Calculated properties

1. (110) L12 ZrRh₃ surface, terminated by half a plane of Rh over ZrRh: r2SCAN surface energy γ 2.45 J/m^2
2. ScRuGa (space group Imma), (101) surface, ending in half a plane of Ga over Sc: r2SCAN surface energy γ 1.60 J/m^2